Computed values

W diffusion along the Σ9 (221)[1-10] STGB in fcc Rh | DFT-PBEsol (remark: the same calculation in r2SCAN missed its lab check) | relative energy of substitutional W, referenced to the most stable W state there 0.00 eV | relative energy of the substitutional W–vacancy pair on Rh sites, referenced to the most stable W state there 1.60 eV | E(W interstitial or interstitialcy) − E(most stable W state there) 2.27 eV
W diffusion along the Σ19 (116)[1-10] symmetric tilt grain boundary in bcc Mo | DFT-r2SCAN (remark: this method missed its lab check) | relative energy of substitutional W, referenced to the most stable W state there 0.00 eV | relative energy of the substitutional W–vacancy pair on Mo sites, referenced to the most stable W state there 1.06 eV | E(W interstitial or interstitialcy) − E(most stable W state there) 0.42 eV